Simulation summary

| Formula | Symmetry | System | Functional | Result |
|---|---|---|---|---|
| Ge3Ga2Te6 | R3m, rhombohedral | (0001)-plane biaxial strain: +1% | rev-vdW-DF2 | density of states within about 0.4 eV of the Fermi energy 0.331 states/eV per atom; E_strained − E_unstrained 1.349 meV per atom; average of the two in-plane principal stresses (tension taken as positive) 0.815 GPa |
| InGa3S4 | P3m1 | - | PBE+D3(BJ) | frequency of the lowest Γ-point optical mode (negative values denote imaginary frequencies) 23.10 1/cm |
| Li2NiW2O8 | P-1 | -1% biaxial strain in the (010) plane | DFT-PBE | calculated energy gap 1.05 eV |
| W2S3Se | - | two-dimensional structure, biaxial strain ε∥ = +4% | PBE0@PBE | calculated energy gap 2.03 eV |